DFT-PBEsol gives the neutral Mn_{Ge} defect (10-fold site) in rhombohedral Mn12Ge5 (space group R32, rhombohedral) (34-atom supercell, Mn-rich conditions) (remark: doubtful) a defect formation energy of 0.54 eV.
DFT-HSE06 predicts that the (001) surface of TiTa6W5 (space group Immm) (6.8 Å film) has a work function of 4.97 eV.
DFT-r2SCAN gives CsMg4Bi3 (space group P4/mmm) a lattice constant a of 4.834 Å and a lattice constant c of 11.62 Å.
DFT-HSE06 gives the (010) surface of Rh2CoCu2Al5 (space group Amm2) (6.3 Å film) (remark: doubtful) a work function of 4.73 eV.
DFT-PBEsol predicts that the Zr_{La} defect (site 1 of 2) in monoclinic La2TaNbO8 (space group P2, monoclinic) (site fraction 1/4) has a substitution energy of 2.15 eV.
DFT-PBEsol predicts that D019 Co3Pt has a density of states within about 0.4 eV of the Fermi level of 0.838 states/eV per atom, a spin polarisation near the Fermi level of -50.61 % and a largest spin moment on one atom of 1.797 μB.
PET-OMAD-S (machine-learned potential) predicts that the (11-20) surface plane of hexagonal PtPd (space group P-6m2, hexagonal) (9.5 Å thick film) has a surface energy of 1.93 J/m².
HISS predicts that the (001) surface plane of orthorhombic V2WSi6 (space group C222, orthorhombic) (12.7 Å thick film) has a density of states within about 0.2 eV of the Fermi level of 0.115 states/eV per atom, a spin polarisation near the Fermi level of -99.28 % and a largest spin moment on one atom of 2.354 μB.
DFT-r2SCAN predicts that the Pb_{Al} defect in rhombohedral Ru2CoCu4Al (space group R3m, rhombohedral) (site fraction 1/4) has a lattice constant a of 4.152 Å, a lattice constant c of 20.45 Å, a mean distance from the doped site to its 14 nearest neighbours of 2.805 Å and a change in volume per atom of 2.715 %.
MACE-MPA-0 (machine-learned potential) predicts that the (110) surface of Ru3PtGeSi3 (space group P4mm) (10.6 Å film) has a surface energy of 0.90 J/m².
DFT-HSE06 predicts that tetragonal CsCuF3 (space group P4/mbm, tetragonal) has a theoretical band gap of 3.73 eV.
PBEsol+DMFT predicts that cubic CrFe4Ir (space group F-43m, cubic) has a largest lasting moment of a d shell in the paramagnet of 1.096 μB and a largest instantaneous moment of a d shell of 2.438 μB.
HISS+SOC gives the (010) surface plane of monoclinic MgCdZn3Te5 (space group Cm, monoclinic) (6.6 Å thick film) (remark: doubtful: the step to a band edge, which was taken from another method's bands, may not hold here) a theoretical band gap of 2.61 eV.
PET-OMat-S (machine-learned potential) gives SrCoN2 (space group Cmce) a bulk modulus of 87 GPa.
DFT (LDA) predicts that the (110) surface of Mg5La4Y (space group P4/mmm) (11.0 Å film) has a work function of 3.31 eV.
PET-OMAD-S (machine-learned potential) predicts that hexagonal Hf2Al (space group P63/mmc, hexagonal) has a shear modulus (Hill average) of 59.66 GPa, a Young's modulus (Hill average) of 151.4 GPa, an elastic constant C11 of 195.2 GPa, an elastic constant C12 of 95.21 GPa, an elastic constant C13 of 44.51 GPa and an elastic constant C33 of 225.8 GPa.